First-principles data

We ran RPBE at r²SCAN's lattice on C on O's site in beta-Ga2O3 (space group C2/m) (charge -1, at a 3-fold site of O, Cs symmetry) and found that its average distance between the defect C atom and 3 neighboring Ga atoms is 1.876 Å.